Computed values

Crystal, System, Method, Remark, Result
"WCl₅ on Mo(110) precovered with 0.5 ML O in threefold hollow sites, (2×1) cell", molecularly adsorbed at 0.89 per nm², r2SCAN+rVV10, "partly dissociated, with a bond stretched by over 18%; at best metastable, as a reacted form is lower in r2SCAN+rVV10", shortest bond from adsorbate Cl to surface Mo 2.51 Å; shortest bond from adsorbate W to surface O 2.00 Å; largest change in W-Cl bond length on adsorption 0.416 Å
"HCl/β-Mo₂N(001) adsorption system, bare surface", molecularly adsorbed at 0.69 per nm², vdW-DF2, "the surface is metastable, as it has a lower form; at best metastable, as a reacted form is lower in r2SCAN+rVV10", shortest bond from adsorbate Cl to surface Mo 2.87 Å